First-principles data

A neutral Sc interstitial in ScInGa2O6 in P-3m1 (30-atom cell) was studied in GGA-PBE (remark: doubtful), where its M_tot per cell equals 0.128 Bohr magnetons and its largest single-site spin moment (m_max) equals 0.028 Bohr magnetons.